Computed values

Task: estimate the r2SCAN result for an interstitial Ag atom in normal-density a-SiO$_2$ generated by bond switching (q = +1 e, averaged over the simulation cells) (remark: the glass is a bond-switching model).
Answer: Bader charge of Ag (at the transition state of migration) 0.79 e, net spin moment (at the transition state of migration) 0.0 μB, distance from Ag to its nearest atom (at the transition state of migration) 2.37 Å and strain energy of the glass (at the transition state of migration) 0.36 eV

Q: What does r2SCAN give for Ag diffusion by exchange with a vacancy in HfC [Fm$\bar{3}$m] (substituting for Hf, as a complex with a vacant Hf site)?
A: The Bader charge of Ag (in the lowest state) is 0.08 e, the magnetic moment of Ag (in the lowest state) is 0 μB, the relaxation volume (in the lowest state) is -3.6 Å³ and the shortest Ag-C distance (in the lowest state) is 2.34 Å.

Q: What does r2SCAN give for substitutional Ag on the Si site in NiSi$_2$ [Fm$\bar{3}$m]?
A: The Bader charge of Ag is -0.16 e, the magnetic moment of Ag is 0 μB, the relaxation volume is 1.6 Å³, the shortest Ag-Ni distance is 2.52 Å and the shortest Ag-Si distance is 2.65 Å.

Q: What does r2SCAN give for an interstitial Ag atom in fluorinated silicate glass (SiOF) containing 7% F (q = +1 e, averaged over the simulation cells) (remark: the glass is a bond-switching model)?
A: The Bader charge of Ag (at the start of migration) is 0.79 e, the net spin moment (at the start of migration) is 0.0 μB, the distance from Ag to its nearest atom (at the start of migration) is 2.37 Å and the strain energy of the glass (at the start of migration) is 0.34 eV.

Q: What does r2SCAN give for an extra Ag atom in amorphous W64B20N16 (relaxed from the largest voids, mean over sites) (remark: a learned potential made the glass)?
A: The Bader charge of Ag (at the easiest hop's saddle) is -0.33 e, the Bader volume of Ag (at the easiest hop's saddle) is 16.3 Å³, the magnetic moment of Ag (at the easiest hop's saddle) is 0 μB and the distance from Ag to its nearest atom (at the easiest hop's saddle) is 2.26 Å.

Q: What does r2SCAN give for Ag diffusion by exchange with a vacancy in W [Pm$\bar{3}$n] (substituting for W, as a complex with a vacant W site)?
A: The Bader charge of Ag (at the transition state) is -0.53 e, the magnetic moment of Ag (at the transition state) is 0 μB, the relaxation volume (at the transition state) is -4.2 Å³ and the shortest Ag-W distance (at the transition state) is 2.59 Å.

Task: estimate the r2SCAN result for an extra Ag atom in amorphous Al3O3N (charge 0, mean over cells) (remark: a learned potential made the glass).
Answer: Bader charge of Ag (at the start of migration) 0.01 e, net spin moment (at the start of migration) 1 μB, distance from Ag to its nearest atom (at the start of migration) 2.26 Å and strain energy of the glass (at the start of migration) 2.33 eV

Task: estimate the r2SCAN result for an extra Ag atom in organosilicate glass (SiCOH) with one methyl group to each Si (charge 0, mean over cells) (remark: the glass is a bond-switching model).
Answer: Bader charge of Ag (at the start of migration) 0.09 e, net spin moment (at the start of migration) 1 μB, distance from Ag to its nearest atom (at the start of migration) 2.59 Å and strain energy of the glass (at the start of migration) 0.02 eV

Q: What does r2SCAN give for Ag diffusion by exchange with a vacancy in NbSi$_2$ [P6$_2$22] (substituting for Si, as a complex with a vacant Si site)?
A: The Bader charge of Ag (in the lowest state) is -0.40 e, the magnetic moment of Ag (in the lowest state) is 0 μB, the relaxation volume (in the lowest state) is 4.9 Å³, the shortest Ag-Si distance (in the lowest state) is 2.67 Å and the shortest Ag-Nb distance (in the lowest state) is 2.69 Å.